r2SCAN+rVV10 predicts that the etch step (*Ge)Si(OH)3 + HCl(g) → *GeH + SiCl(OH)3(g) (HCl breaking the last Si-Ge back bond) on Ge(111) surface with each topmost Ge atom bonded to one H atom (1.25 nm² slab model) has an outward dipole moment of the cell at the TS relative to the unreacted surface of -0.37 e Å, a net charge on the reacting Ge atom at the transition state from Hirshfeld population analysis of 0.05 e, a net charge on the reacting Si atom at the transition state from Hirshfeld population analysis of 0.47 e, a net charge on the reacting Cl atom at the transition state from Hirshfeld population analysis of -0.20 e, a net charge on the reacting H atom at the transition state from Hirshfeld population analysis of -0.02 e and an outward dipole difference per cell, μ_final − μ_initial, between the surfaces after and before the step, with any gaseous product desorbed of -0.08 e Å.
DFT-r2SCAN gives interstitial O paired with Ta substituting for Nb in niobium (Nb) (space group No. 229) (5.07 Å pair in a 108-site cell, 1 host atom common to both first shells, O–Nb coordination number 6) (remark: not checked against measurements) a binding energy (positive for attraction) of 0.059 eV.
DFT-r2SCAN predicts that a Ga atom (bonded to 4 O; 3.30 Å from the defect) at an O vacancy holding one H (charge -1; as H on metal; the missing O was bonded to 2 In and 2 Zn; nearest metals In at 1.7 Å, In at 2.1 Å, Zn at 2.3 Å, Zn at 2.3 Å and In at 3.2 Å) in amorphous In-Ga-Zn oxide (In:Ga:Zn = 4:2:3) (remark: such values missed their lab check; a learned potential made the glass; metals trap two of the electrons, and in HSE06 such forms are almost never as stable as charge +1) has a nuclear quadrupole coupling constant C_Q of ⁷¹Ga of 19.1 MHz and an EFG asymmetry parameter η of 0.41.
DFT-r2SCAN gives a Ga atom (bonded to 4 O; 3.83 Å from the defect) at interstitial H (charge +1; as a hydroxyl; nearest metals Ga at 2.4 Å, Ga at 2.7 Å, Ga at 3.1 Å, Ga at 3.3 Å and Ga at 3.3 Å) in non-crystalline Ga2O3 (remark: not checked against measurements; a learned potential made the glass; without the cell's charged background, about 0.2 eV higher per unit of positive charge; with the core hole its sign may differ) an initial-state ΔBE(Ga 1s) vs. the Ga mean in the defect-free film of -0.59 eV and an initial-state contribution to the Ga 1s binding energy shift, referenced to the same atom with no defect present of 0.01 eV.